amorphous phase of InGaZnO₄ (270 K/ps quench), O atom (bonded to 1 In, 1 Ga and 1 Zn; 3.04 Å from the defect) at an O vacancy (charge 0; the missing O was bonded to 1 In, 1 Ga and 2 Zn; nearest metals Ga at 1.5 Å, Zn at 1.8 Å, In at 2.3 Å, Zn at 2.6 Å and Ga at 3.4 Å) / LAK on r2SCAN geometries (remark: such values missed their lab check; a learned potential made the glass; the structure isn't a minimum in HSE06; includes a lasting rearrangement of the glass) / nuclear quadrupole coupling constant C_Q of ¹⁷O: 4.17 MHz
F/Cu(110) with 16.7 F atoms nm⁻² adsorbed on the originally clean surface, removal of one surface atom as CuF2(g), 0.72 nm² cell / rev-vdW-DF2//r2SCAN+rVV10 (remark: not checked against measurements; a rebuilt layer, which a real surface needn't reach; an upper bound) / removal energy at the easiest site found, with any ligands taken from the surface: 2.46 eV
second transition state in the aqueous cleavage of the Si-Si bond of Si(SiH3)2(OH)-SiH3 (a cluster model of silicon) by HF with H3O⁺, 3 further explicit waters, etchant at 1 mol/L, its parts already together, associative path; at this point: Si-Si breaks and 2 H transfers / B3LYP-D4/C-PCM / distance between the central Si and the leaving Si: 3.696 Å / magnitude of the imaginary vibrational frequency: 48 cm-1
dried amorphous SiO2, with strained, exposed Si and 1.4 free OH per nm², Al atom (bonded to O and 2 C, and to O of the surface) of intact adsorbed AlMe2(OiPr), coverage 0.69 per nm² / r2SCAN+rVV10 (remark: one small patch, and a learned potential made the glass; the surface is metastable, as it has a lower form; at best metastable, as a reacted form is lower) / Al-O bond distance: 1.88 Å / smallest bond length d(Al–C): 1.94 Å / longest Al-C bond distance: 1.95 Å / r(Al_ads–O_surf): 1.93 Å / vertical position with respect to the top non-H surface atom prior to adsorption: 0.3 Å